Calculated properties

trigonal Sn2Ru3Sc (10-10) [No. 164], slab thickness = 7.8 Å
functional: BEEF-vdW
calculated band gap: 0.00 eV

monoclinic GaSr3Sb3 [No. 14], zinc-on-gallium substitution (Zn_Ga) (site 1 of 2), 1-in-8 replacement
functional: r²SCAN
lattice constant a: 11.79 Å
lattice constant b: 14.57 Å
lattice constant c: 13.54 Å
mean distance from the doped site to its 4 nearest neighbours: 2.761 Å
change in volume per atom: -0.243 %

monoclinic K2H2FeOF5 [No. 15], cesium-on-potassium substitution (Cs_K), 1-in-8 replacement
functional: PBEsol
net spin moment of the cell: 20 μB
largest spin moment on one atom: 4.013 μB

monoclinic SnTa2O6 (110) [No. 12], slab thickness = 7.1 Å
functional: HISS+SOC
remark: doubtful: the cells may differ in a second way, such as a distortion that only some of them made, so their differences needn't come from the stated change
calculated smallest direct gap: 4.243 eV

HgTi, (101)-oriented film, ~14 Å thick, outermost Hg replaced by Pd
functional: HSE06
calculated band gap: 0.00 eV

tetragonal Zn2HgSSe2 [No. 119], neutral mercury on the selenium site (Hg_Se), 30-atom simulation cell, with respect to the elemental phases
functional: WC
remark: doubtful: it includes the strain energy of another functional's geometry
defect formation energy: 2.55 eV

LaCu4AsP2 [P4/nmm]
functional: r²SCAN
density of states within about 0.4 eV of the Fermi level: 0.169 states/eV per atom

V6PtAl [Pm-3], neutral Al-on-Pt antisite, 32-atom cell, from the pure elements
functional: PBEsol
defect formation energy: 1.24 eV